Simulation summary

With DFT (r2SCAN), we obtain for neutral Cu_i in BAlSb2 (R3m) (28-atom supercell) an average DOS within approximately ±0.4 eV of the Fermi level of 0.134 states/eV per atom.
With DFT (r2SCAN), we obtain for As_Te in ordered HgS0.5Te0.5 (R3m) (substituted fraction x = 1/7) an average DOS within approximately ±0.4 eV of the Fermi level of 0.180 states/eV per atom.
Calculations on copper selenide (Cu3Se2) (Cmm2) with DFT-PBEsol yield an average DOS within approximately ±0.4 eV of the Fermi level of 0.470 states/eV per atom.
With DFT-PBEsol, we obtain for intermetallic NbW3 (P4/mmm) an average DOS within approximately ±0.4 eV of the Fermi level of 0.419 states/eV per atom.
Calculations on HfSeTe (P-6m2) with optB88-vdW yield an average DOS within approximately ±0.4 eV of the Fermi level of 0.424 states/eV per atom.
Calculations on Nb_Ta (next to 4 Mo, 5 Ta and 5 W) in intermetallic Ta2W2Mo (I4mm) (biaxial ε∥ = +3% on (001), 10% Nb) with DFT-PBE yield an average DOS within approximately ±0.4 eV of the Fermi level of 0.590 states/eV per atom.
Calculations on a neutral Si-on-Ir antisite in Ti3IrSi4 (Pm) (32-atom cell) with DFT (r2SCAN) yield an average DOS within approximately ±0.4 eV of the Fermi level of 0.502 states/eV per atom.
With DFT-PBEsol, we obtain for neutral v_Nb in WC-type NbN (36-atom supercell) an average DOS within approximately ±0.4 eV of the Fermi level of 0.231 states/eV per atom.
Calculations on Ta2W2S3Te4Se (P3m1) with rVV10 yield an average DOS within approximately ±0.4 eV of the Fermi level of 0.503 states/eV per atom and an enthalpy of mixing ΔH_mix from the P3m1 end members W2Ta2S3Se5 and W2Ta2S3Te5 of 12.09 meV/atom.
Calculations on hafnium germanide (Hf2Ge) (I4/mcm) with DFT-PBEsol yield an average DOS within approximately ±0.4 eV of the Fermi level of 0.458 states/eV per atom.
Calculations on N_C (site 2 of 2) in rubidium carbide (RbC8) (P6/mmm) (12.5% N substitution) with DFT-PBE yield an average DOS within approximately ±0.4 eV of the Fermi level of 0.216 states/eV per atom.
With DFT (r2SCAN), we obtain for Mn_Co in intermetallic CoAgCu (P3m1) (11.1% Mn substitution) (remark: not the ground state) an average DOS within approximately ±0.4 eV of the Fermi level of 0.495 states/eV per atom, a DOS spin polarization near EF of -54.49 %, a net μ_spin per cell of 18.39 μB and a maximum atom-resolved spin moment of 3.800 μB.